Calculations on MgAl2Si2 (P-3m1, No. 164) with PBEsol yield an out-of-plane (c-axis) ρλ product of 36.50 10⁻¹⁶ Ω m².
With r²SCAN, we obtain for RhPtNiAl3 (P3m1, No. 156) (-1.5% biaxial strain in the (0001) plane) an out-of-plane (c-axis) ρλ product of 8.442 10⁻¹⁶ Ω m², an E_strain of 7.239 meV/atom and an average of the two in-plane principal stresses (tension taken as positive) of -5.948 GPa.
With r²SCAN, we obtain for Ni3Ga2Zn (P-3m1, No. 164) an out-of-plane (c-axis) ρλ product of 7.268 10⁻¹⁶ Ω m².
With MS-B86bl, we obtain for alpha-Ti (P63/mmc) an out-of-plane (c-axis) ρλ product of 10.06 10⁻¹⁶ Ω m².
Calculations on Hf2Rh (I4/mcm, No. 140) with r²SCAN yield an out-of-plane (c-axis) ρλ product of 13.88 10⁻¹⁶ Ω m².
With PBEsol, we obtain for Co2AlGe2 (P-3m1, No. 164) (on the lattice of Co2AlSi2) an out-of-plane (c-axis) ρλ product of 22.38 10⁻¹⁶ Ω m².
Calculations on SrSc2In3 (P4/mmm, No. 123) (on the lattice of CaSc2In3) with r²SCAN yield an out-of-plane (c-axis) ρλ product of 43.58 10⁻¹⁶ Ω m².
With r²SCAN, we obtain for Ca4CuZn (P4/mmm, No. 123) (on the lattice of Ca4AuZn) an out-of-plane (c-axis) ρλ product of 13.82 10⁻¹⁶ Ω m².
With r²SCAN, we obtain for AuAgSn (P4/nmm, No. 129) an out-of-plane (c-axis) ρλ product of 12.89 10⁻¹⁶ Ω m².
With PBEsol, we obtain for Mg3Au2Ag (P4/mmm, No. 123) (on the lattice of Mg3Ir2Ag) an out-of-plane (c-axis) ρλ product of 10.23 10⁻¹⁶ Ω m².
Calculations on Pd2AuGaSn (P3m1, No. 156) with r²SCAN yield an out-of-plane (c-axis) ρλ product of 17.93 10⁻¹⁶ Ω m².
Calculations on Pd2Ge (P4/nmm, No. 129) with PBEsol yield an out-of-plane (c-axis) ρλ product of 51.55 10⁻¹⁶ Ω m² and a relative energy E_rel (reference: P-62m structure) of 57.72 meV/atom.
With r²SCAN, we obtain for YSc2Ni3 (P4/mmm, No. 123) (on the lattice of YSc2Pd3) an out-of-plane (c-axis) ρλ product of 9.755 10⁻¹⁶ Ω m².
Calculations on MgSc3Ru2 (P4/mmm, No. 123) with r²SCAN yield an out-of-plane (c-axis) ρλ product of 11.69 10⁻¹⁶ Ω m².
With PBEsol, we obtain for TaAu3Zn2 (P4/mmm, No. 123) (on the lattice of TaCu3Zn2) an out-of-plane (c-axis) ρλ product of 17.36 10⁻¹⁶ Ω m².
With r²SCAN, we obtain for LaGe2 (I4_1/amd, No. 141) (on the lattice of LaSi2) an out-of-plane (c-axis) ρλ product of 16.62 10⁻¹⁶ Ω m².
With PBEsol, we obtain for Sc3S2 (R-3m, No. 166) (+1.2% uniaxial strain along [0001]) an out-of-plane (c-axis) ρλ product of 16.61 10⁻¹⁶ Ω m², an E_strain of 0.966 meV/atom and a uniaxial normal stress (compression negative) of 1.380 GPa.
Calculations on SrTa2Pt2 (I4/mmm, No. 139) with r²SCAN yield an out-of-plane (c-axis) ρλ product of 14.93 10⁻¹⁶ Ω m².
Calculations on Zr3CuZn2 (P4mm, No. 99) with PBEsol yield an out-of-plane (c-axis) ρλ product of 19.98 10⁻¹⁶ Ω m².
With PBEsol, we obtain for HfAgSi (P-6m2, No. 187) an out-of-plane (c-axis) ρλ product of 13.40 10⁻¹⁶ Ω m².
With r²SCAN, we obtain for SrScSn (P4/nmm, No. 129) an out-of-plane (c-axis) ρλ product of 28.75 10⁻¹⁶ Ω m².
With r²SCAN, we obtain for ordered Ba0.5Ca0.5 (P-3m1, No. 164) an out-of-plane (c-axis) ρλ product of 30.49 10⁻¹⁶ Ω m².
With r²SCAN, we obtain for MgLa2Y (I-4m2, No. 119) an out-of-plane (c-axis) ρλ product of 19.85 10⁻¹⁶ Ω m².
With r²SCAN, we obtain for Pd2Al (I4/mmm, No. 139) an out-of-plane (c-axis) ρλ product of 9.790 10⁻¹⁶ Ω m².